Calculated properties

Crystal & Space group & Case & Functional & Remark & Result \\
\hline
beta-gallium oxide & C2/m & Au$_{\mathrm{Ga}}$, Ga site surrounded by 6 O atoms averaging 2.00 Å away, m$_{tot}$(q = +1) = 1 μB, m$_{tot}$(q = 0) = 0 μB & HISS & such values missed their lab check & spectral width of the emission at T = 0 K (e⁻ capture, initial q = +1) 0.62 eV \\
clean α-Al$_{2}$O$_{3}$(1$\bar{1}$02) surface & - & ordered monolayer of the sulfonic acid C12H26O3S (R-SO3H → RSO3* + H*, R = dodecyl, H* on a surface anion), molecules packed at 4.11 per nm², 1 to a cell & rev-vdW-DF2 & not checked against measurements & monolayer formation energy per molecule from the uncoated substrate and the vapor (negative values favorable) -4.24 eV; grafting energy per unit area from the vapour onto the ungrafted surface (negative = favourable) -17.4 eV/nm² \\